{"formula": "SmNaS₂", "sg": "P4/mmm", "xc": "PET-OMat-S (machine-learned potential)", "lowest ω_opt(Γ) (< 0 if imaginary) [cm-1]": 68.11}